compound	symmetry	case	theory	remark	result	expt.
ordered W0.5Mo0.5S2	Cm, No. 8	-	DFT-PBE	doubtful: it includes the strain energy of another functional's geometry	formation energy -0.88 eV/atom	-
aluminum (Al)	I4/mmm, No. 139	-	DFT-PBE	doubtful: the k-mesh, or the interpolation on it, may be too coarse	lattice constant a 2.834 Å; lattice constant c 4.101 Å; mean distance to the nearest neighbour 2.834 Å	-
ordered Ta0.5Nb0.5N	Pmm2, No. 25	neutral Nb on the Ta site (Nb_Ta), 32-atom cell	AM05	-	density of states within about 0.4 eV of the Fermi level 0.096 states/eV per atom	-
In2PAs	P-4m2	-	DFT-PBEsol	doubtful: so small a gap may close between the k-points	theoretical band gap 0.09 eV	-
Hf8C5N	C222, No. 21	-	PET-OMat-S (machine-learned potential)	-	bulk modulus 198 GPa	-
ordered SiAs0.5P0.5	-	neutral P on the As site (P_As) (site 2 of 3) in a sheet, 36-atom cell	HSE03	doubtful	ionization potential 6.04 eV	-
WMoS3Se	Pm	sheet, 2 layers	vdW-DF-cx	doubtful	ionization potential 5.56 eV	-
(111)-oriented fluorite-type lead fluoride surface	-	3.5 Å film	DFT-PBE	-	surface energy 0.29 J/m2	-
Sr-La-Bi compound SrLaBi	I4/mmm, No. 139	-	DFT-PBE	-	lattice constant a 4.894 Å; lattice constant c 18.52 Å; density 6.522 g/cm³; mean distance to the nearest neighbour 3.479 Å; shortest distance between two atoms 3.461 Å	-
GaIn2N2As	Imm2, No. 44	-	DFT (LDA)	-	density of states within about 0.2 eV of the Fermi level 0.168 states/eV per atom	-
HfZrO4	P21/m	neutral Hf vacancy, 24-atom cell, from the pure elements	DFT-PBE	doubtful: it includes the strain energy of another functional's geometry	formation energy 16.06 eV	-
(001)-oriented ordered Sn0.5Ge0.5 surface	Pmma, No. 51	18.8 Å film, hydrogen-capped	DFT-r2SCAN	-	work function 4.62 eV	-
AlGaNAs	R3m, No. 160	Si substituting for Ga (Si_Ga), 1 in 7	DFT-PBE	-	lattice constant a 3.568 Å; lattice constant c 18.05 Å; mean distance from the doped site to its nearest neighbour 1.794 Å; change in volume per atom -0.150 %	-
1T-tin diselenide	P-3m1, No. 164	2D sheet, 5 layers	PBE+D3	-	electron affinity 5.30 eV	SnSe2 (P-3m1): electron affinity 5.18 eV (n-type)
In3Al3P2Sb4	P3m1	Se substituting for P (next to 4 In), 1 in 6	PBE+D3(BJ)	-	theoretical gap between filled and empty levels 0.000 eV	-
ordered Mg0.5Zn0.5O	Ima2, No. 46	neutral O vacancy defect (Vac_O) (next to 1 Mg and 3 Zn), 32-atom cell, from the pure elements	DFT-PBE	doubtful: it includes the strain energy of another functional's geometry	formation energy 3.96 eV	-